Calculated properties

formula, theory, remark, result
"In0.3125Al0.6875As0.1875P0.8125/Al0.25Ga0.75As0.875P0.125 heterojunction, pseudomorphic on GaAs(001)", HSE06 + spin-orbit coupling, -, conduction-band offset (Al0.25Ga0.75As0.875P0.125 minus In0.3125Al0.6875As0.1875P0.8125) 0.175 eV; valence-band offset (In0.3125Al0.6875As0.1875P0.8125 minus Al0.25Ga0.75As0.875P0.125) -0.522 eV; calculated band gap of In0.3125Al0.6875As0.1875P0.8125 2.064 eV; calculated band gap of Al0.25Ga0.75As0.875P0.125 1.717 eV
"AlAsSb (Sb content 87.5%)/In0.1875Ga0.8125As0.125Sb0.875 heterojunction, pseudomorphic on GaSb(001)", HSE06 + spin-orbit coupling, -, conduction-band offset (In0.1875Ga0.8125As0.125Sb0.875 minus AlAs0.125Sb0.875) -0.647 eV; valence-band offset (AlAs0.125Sb0.875 minus In0.1875Ga0.8125As0.125Sb0.875) -0.488 eV; calculated band gap of AlAs0.125Sb0.875 1.508 eV; calculated band gap of In0.1875Ga0.8125As0.125Sb0.875 0.373 eV
"InGaSb (In content 75%)/InAsSb (Sb content 93.75%) heterojunction, pseudomorphic on In0.75Al0.25Sb(110)", HSE06 + spin-orbit coupling, a layer has next to no gap, conduction-band offset (InAs0.0625Sb0.9375 minus In0.75Ga0.25Sb) 0.013 eV; valence-band offset (In0.75Ga0.25Sb minus InAs0.0625Sb0.9375) -0.030 eV; calculated band gap of In0.75Ga0.25Sb 0.048 eV; calculated band gap of InAs0.0625Sb0.9375 0.032 eV
"Ge/SiSn (Sn content 3.125%) heterojunction, pseudomorphic on Si0.5Ge0.5(001)", HSE06 + spin-orbit coupling, -, conduction-band offset (Si0.96875Sn0.03125 minus Ge) -0.607 eV; valence-band offset (Ge minus Si0.96875Sn0.03125) 0.749 eV; calculated band gap of Ge 0.681 eV; calculated band gap of Si0.96875Sn0.03125 0.824 eV
"BiGaO3/Ca0.5Pb0.5Hf0.75Ti0.25O3 heterojunction, pseudomorphic on KTaO3(001)", a dielectric-dependent hybrid + spin-orbit coupling, this method failed a lab check: barrier for electrons, conduction-band offset (Ca0.5Pb0.5Hf0.75Ti0.25O3 minus BiGaO3) 0.597 eV
"SrTiO3/LaAlO3 heterojunction, pseudomorphic on LaAlO3(001)", a dielectric-dependent hybrid + spin-orbit coupling, this method failed a lab check: barrier for electrons, conduction-band offset (LaAlO3 minus SrTiO3) 1.863 eV
GaAs/Al0.8125Ga0.1875As on GaAs(001), HSE06 + spin-orbit coupling, -, conduction-band offset (Al0.8125Ga0.1875As minus GaAs) 0.189 eV; valence-band offset (GaAs minus Al0.8125Ga0.1875As) 0.474 eV; calculated band gap of GaAs 1.304 eV; calculated band gap of Al0.8125Ga0.1875As 1.967 eV
MgS0.4375Te0.5625/AlSb on AlSb(110), HSE06 + spin-orbit coupling, this method failed a lab check: barrier for electrons, conduction-band offset (AlSb minus MgS0.4375Te0.5625) 0.264 eV